- HfSi2Ta2Zr (space group Fmm2, #42): r2SCAN+SOC D(E) averaged from about 0.2 eV below to about 0.2 eV above E_F 0.535 states/eV per atom
- MgHf2Ir3 (space group P4/mmm), on the lattice of MgNb2Ir3: r2SCAN+D3(BJ)-ATM D(E) averaged from about 0.2 eV below to about 0.2 eV above E_F 0.441 states/eV per atom
- α-elemental tin (space group Fd-3m, #227), biaxial ε_∥ = +1%, (111) plane: DFT (LDA) D(E) averaged from about 0.2 eV below to about 0.2 eV above E_F 0.097 states/eV per atom
- As2BiSb (space group R3m, #160): optPBE-vdW D(E) averaged from about 0.2 eV below to about 0.2 eV above E_F 0.164 states/eV per atom
- MoTaW4 (space group Cmmm, #65): DFT-PBEsol D(E) averaged from about 0.2 eV below to about 0.2 eV above E_F 0.400 states/eV per atom, Voigt–Reuss–Hill shear modulus 139.2 GPa, aggregate Young's modulus Y (VRH) 361.3 GPa, direction-averaged Drude plasma frequency 6.923 eV, orientation-averaged ρλ product 9.397 10⁻¹⁶ Ω m², ν_H 0.297
- HfTa2W3 (space group P-3m1), on the lattice of TiTa2W3: WC D(E) averaged from about 0.2 eV below to about 0.2 eV above E_F 0.943 states/eV per atom
- Ru2CuAl (space group P4mm), on the lattice of Ag2CuAl: r2SCAN+rVV10 D(E) averaged from about 0.2 eV below to about 0.2 eV above E_F 0.573 states/eV per atom, avg. Fermi velocity v_F 1.971 10⁵ m/s
- InRh2Zn (space group P4/mmm, #123), biaxial ε_∥ = +1%, (110) plane: hybrid DFT (HSE06) D(E) averaged from about 0.2 eV below to about 0.2 eV above E_F 0.269 states/eV per atom, avg. Fermi velocity v_F 7.531 10⁵ m/s, strain energy 2.935 meV atom⁻¹, ⟨σ_∥⟩ (tension positive) 3.110 GPa
- Zn2Al (space group P-3m1): hybrid DFT (HSE06) (remark: doubtful: the k-mesh, or the interpolation on it, may be too coarse) D(E) averaged from about 0.2 eV below to about 0.2 eV above E_F 0.206 states/eV per atom, avg. Fermi velocity v_F 11.94 10⁵ m/s
- PtTa (space group Cmcm, #63), biaxial ε_∥ = -3%, (010) plane: BEEF-vdW D(E) averaged from about 0.2 eV below to about 0.2 eV above E_F 0.976 states/eV per atom, avg. Fermi velocity v_F 4.061 10⁵ m/s, ⟨σ_∥⟩ (tension positive) -10.58 GPa
- Si2Ta3Ti (space group Fmm2, #42), biaxial ε_∥ = +1%, (001) plane: HSEsol D(E) averaged from about 0.2 eV below to about 0.2 eV above E_F 0.444 states/eV per atom, strain energy 4.332 meV atom⁻¹, ⟨σ_∥⟩ (tension positive) 4.417 GPa
- Zr2ZnGa (space group P4/mmm), on the lattice of Zr2ZnAl: optB86b-vdW D(E) averaged from about 0.2 eV below to about 0.2 eV above E_F 0.777 states/eV per atom, avg. Fermi velocity v_F 3.427 10⁵ m/s
- Ni6SnW (space group P4/mmm, #123): hybrid DFT (HSE06) D(E) averaged from about 0.2 eV below to about 0.2 eV above E_F 0.550 states/eV per atom, Voigt–Reuss–Hill shear modulus 50.75 GPa, aggregate Young's modulus Y (VRH) 140.8 GPa, single-crystal elastic constant C11 296.4 GPa, single-crystal elastic constant C12 170.8 GPa, single-crystal elastic constant C13 167.1 GPa
- Ca2HfZrSbP3 (space group Pm), +1% biaxial strain in the (001) plane: vdW-DF3-opt2 D(E) averaged from about 0.2 eV below to about 0.2 eV above E_F 0.177 states/eV per atom
- Co2IrTi (space group P4/mmm, #123), cell parameters taken from TiIrPt2: r2SCAN+SOC (remark: doubtful) D(E) averaged from about 0.2 eV below to about 0.2 eV above E_F 0.671 states/eV per atom, maximum spin magnetic moment on a single atom 1.819 μB, magnitude of the largest atomic orbital magnetic moment 0.077 μB
- Pt2AgAu (space group P2/m), +2% biaxial strain in the (001) plane: WC D(E) averaged from about 0.2 eV below to about 0.2 eV above E_F 0.582 states/eV per atom, avg. Fermi velocity v_F 5.336 10⁵ m/s
- Au2BaGa (space group R-3m, #166), cell parameters taken from BaCu2Ga: DFT-PBEsol D(E) averaged from about 0.2 eV below to about 0.2 eV above E_F 0.467 states/eV per atom, avg. Fermi velocity v_F 6.999 10⁵ m/s, direction-averaged Drude plasma frequency 5.936 eV, ab-plane unscreened plasma frequency 6.870 eV, orientation-averaged ρλ product 12.12 10⁻¹⁶ Ω m², ab-plane ρ × λ 9.429 10⁻¹⁶ Ω m²
- Al6CuLa (space group P4/mmm, #123): LAK D(E) averaged from about 0.2 eV below to about 0.2 eV above E_F 0.247 states/eV per atom
- dimolybdenum trioxide (space group R-3c, #167), +1.5% uniaxial deformation along [11-20], cell otherwise fixed: DFT (r2SCAN) D(E) averaged from about 0.2 eV below to about 0.2 eV above E_F 0.144 states/eV per atom
- AuMg6Zn (space group I4/mmm, #139): DFT (r2SCAN) D(E) averaged from about 0.2 eV below to about 0.2 eV above E_F 0.349 states/eV per atom
- MnFe2ZnN (space group P4/mmm): r2SCAN+rVV10 D(E) averaged from about 0.2 eV below to about 0.2 eV above E_F 0.469 states/eV per atom, spin polarization near the Fermi level -66.07 %, maximum spin magnetic moment on a single atom 3.198 μB
- Sr2CaRuSe6 (space group I4/m): PBEsol+SOC D(E) averaged from about 0.2 eV below to about 0.2 eV above E_F 0.556 states/eV per atom
- Zr2CoNi (space group P21/m), +1% biaxial strain in the (001) plane, other dimensions held: hybrid DFT (HSE06) D(E) averaged from about 0.2 eV below to about 0.2 eV above E_F 0.629 states/eV per atom, strain energy 3.312 meV atom⁻¹, ⟨σ_∥⟩ (tension positive) 3.260 GPa
- Al4InLa2Sn3 (space group Amm2, #38): DFT-PBEsol (remark: doubtful) D(E) averaged from about 0.2 eV below to about 0.2 eV above E_F 0.548 states/eV per atom